ferroelectric TaLiO3 [R3c], Y_{Li} / r²SCAN / minimum Y–O interatomic distance in charge state +2 2.16 Å / distance of the Y atom from the lattice site, charge +2 0.34 Å